FeP2O4F4 (C2, No. 5) by r2SCAN+U -> enthalpy of formation -2.49 eV atom⁻¹
Cr2O5·H2O (P1) by r2SCAN -> enthalpy of formation -1.56 eV atom⁻¹
PbYCl5 (Cc, No. 9) by r2SCAN+rVV10 -> enthalpy of formation -2.16 eV atom⁻¹
Sc3SiC (Pm-3m, No. 221) by PBE -> enthalpy of formation -0.70 eV atom⁻¹